First-principles data

## zircon-type YVO$_{4}$, $\mathrm{Va_{V}}$ center
HSE results
remark: further charges may be stable
transition level above valence band (+2/+1): 1.54 eV
transition level below conduction band (+2/+1): 3.04 eV
transition level above valence band (+1/-1): 3.15 eV
transition level below conduction band (+1/-1): 1.42 eV
transition level above valence band (-1/-3): 3.94 eV
transition level below conduction band (-1/-3): 0.63 eV

## MgSeO$_{3}$ [No. 62], $\mathrm{Sc_{Mg}}$ center
r²SCAN with HSE06 band edges results
transition level above valence band (+1/-1): 3.44 eV
transition level below conduction band (+1/-1): 2.18 eV

## MgNH [No. 175], $\mathrm{Nd_{Mg}}$ center, site 6j at 0.07 0.43 0
r²SCAN with HSE06 band edges results
remark: 4f levels left out
transition level above valence band (+1/0): 3.39 eV
transition level below conduction band (+1/0): 0.12 eV

## monoclinic HfO2 [P21/c], Sc on Hf's site next to interstitial Li
r²SCAN results
remark: some electrons of Sc_Hf–Li_i(-1) may be the host's own
transition level above valence band (0/-1): 4.87 eV

## WO(P$_{2}$O$_{7}$) [No. 12], $\mathrm{Mo_{W}}$ center
r²SCAN+rVV10 with HSE06 band edges results
remark: Its formation energy is below zero at every Fermi level, so either the crystal takes up this defect in bulk, or a competing phase that would limit it isn't listed
transition level above valence band (0/-1): 3.04 eV
transition level below conduction band (0/-1): 0.56 eV

## Ni$_{2}$Sc$_{2}$O$_{7}$ [No. 227], $\mathrm{Ni_{Sc}}$ center
r²SCAN with HSE06 band edges results
transition level above valence band (+1/0): 0.71 eV
transition level below conduction band (+1/0): 1.30 eV
transition level above valence band (0/-1): 1.41 eV
transition level below conduction band (0/-1): 0.59 eV

## Ba3ZnON2 [P4/mmm], O vacancy
DD-RSH-CAM results
remark: further charges may be stable
transition level above valence band (+2/+1): 0.37 eV
transition level below conduction band (+2/+1): 1.40 eV
transition level above valence band (+1/0): 1.50 eV
transition level below conduction band (+1/0): 0.27 eV

## Cu2Ga2Te3S [C2], Mg on Ga's site
r²SCAN+rVV10 with HSE06 band edges results
transition level above valence band (0/-1): 0.04 eV
transition level below conduction band (0/-1): 1.44 eV

## wolframite-type ScNbO4 [P2/c], Cr on Sc's site
r²SCAN with HSE06 band edges results
transition level above valence band (0/-1): 4.38 eV
transition level below conduction band (0/-1): 0.74 eV
transition level above valence band (-1/-2): 4.64 eV
transition level below conduction band (-1/-2): 0.49 eV

## Ag2HgGeS4 [I-42m], Ag on Hg's site
r²SCAN with HSE06 band edges results
transition level above valence band (0/-1): 0.05 eV
transition level below conduction band (0/-1): 1.18 eV

## InGaZnO$_{4}$ [No. 10], nearest-neighbor $\mathrm{H_{i}}$–$\mathrm{Va_{In}}$ pair, an ordered alloy
PBE0 results
transition level above valence band (-1/-2): 1.63 eV

## alpha-NaSbS$_{2}$, $\mathrm{Sb_{Na}}$ center
HSE results
remark: further charges may be stable
transition level above valence band (+2/+1): 1.48 eV
transition level below conduction band (+2/+1): 0.10 eV
transition level above valence band (+1/0): 1.55 eV
transition level below conduction band (+1/0): 0.02 eV